First-principles data

BiSbSe₃, 2D sheet
functional: optB86b-vdW
electron affinity: 5.25 eV

MgCdCo₂O₄ (Pm)
functional: DFT-r2SCAN
remark: not the ground state
density: 5.151 g/cm³
mean distance to the nearest neighbour: 1.990 Å
lattice constant a: 5.331 Å
lattice constant b: 3.317 Å
lattice constant c: 5.809 Å
β of the conventional cell: 90.27 °